{"compound": "Sn3CSi12", "space_group": "P3m1, no. 156", "method": "DFT-PBE", "remark": "doubtful: it includes the strain energy of another functional's geometry", "formation energy [eV/atom]": 0.2}